Compound	Space group	System	Method	Result
Pt₂S₂SeTe	P3m1	neutral S vacancy (site 4 of 4), cell size N_atoms = 36	r2SCAN+D3(BJ)	density of states within about 0.4 eV of the Fermi energy 0.209 states/eV per atom
Ba₅Ga₅Sn intermetallic	P-6m2	neutral Ba interstitial, cell size N_atoms = 33	r2SCAN	density of states within about 0.4 eV of the Fermi energy 0.314 states/eV per atom
scandium copper silicide ScCu₂Si	Cmcm	neutral Si on the Cu site, cell size N_atoms = 32	HSE06	density of states within about 0.4 eV of the Fermi energy 0.245 states/eV per atom
Hf₄RhPd₃ intermetallic	Pm	Pd-site Ni (site 2 of 3), 1 in every 12 substituted	PBEsol	density of states within about 0.4 eV of the Fermi energy 0.764 states/eV per atom
Ag₄CuLa₈Mg₂Zn	P2/m	-	SG4	density of states within about 0.4 eV of the Fermi energy 1.076 states/eV per atom
TiV2MoN4	P3m1	neutral Mo vacancy, 32-atom cell	HSE06	density of states within about 0.4 eV of the Fermi energy 0.347 states/eV per atom
rubidium lithium mercury fluoride RbLiHgF₆	P312	neutral Li interstitial, cell size N_atoms = 27	r2SCAN+SOC	density of states within about 0.4 eV of the Fermi energy 0.423 states/eV per atom
MgPt₂Al intermetallic	P4/mmm	neutral Al vacancy, cell size N_atoms = 32	r2SCAN+SOC	density of states within about 0.4 eV of the Fermi energy 0.209 states/eV per atom
Zn7Al	Fm-3m	Hg substituting for Al, 1 in 4	r2SCAN+SOC	density of states within about 0.4 eV of the Fermi energy 0.300 states/eV per atom
RhPt₂Zn₄ intermetallic	I4/mmm	neutral Zn vacancy, cell size N_atoms = 28	LDA	density of states within about 0.4 eV of the Fermi energy 0.276 states/eV per atom
SrNiCu₂ intermetallic	R3m	neutral Sr vacancy, cell size N_atoms = 32	r2SCAN+rVV10	density of states within about 0.4 eV of the Fermi energy 0.491 states/eV per atom
MoP	P3m1	Lu substituting for Mo, 1 in 18	HSE06	density of states within about 0.4 eV of the Fermi energy 0.320 states/eV per atom
Y₂Cu₆Al intermetallic	P-3m1	Y-site Sc, 1 in every 6 substituted	optB88-vdW	density of states within about 0.4 eV of the Fermi energy 0.512 states/eV per atom
La2VIr4Si3	P-4m2	neutral Ir vacancy (site 2 of 3), 30-atom cell	PBEsol	density of states within about 0.4 eV of the Fermi energy 0.723 states/eV per atom; net spin magnetization integrated over the cell 0.000 μB; largest local spin magnetic moment μ_spin 0.000 μB
rutile-type O₂Ru	-	Ru-site Zr, 1 in every 8 substituted	HSE06	density of states within about 0.4 eV of the Fermi energy 0.236 states/eV per atom
zirconium indium carbide Zr₃InC	Pm-3m	-	LDA	density of states within about 0.4 eV of the Fermi energy 0.525 states/eV per atom; Voigt–Reuss–Hill shear modulus 83.38 GPa; VRH Young's modulus 211.2 GPa; c11 295.5 GPa; c12 78.28 GPa; c44 69.79 GPa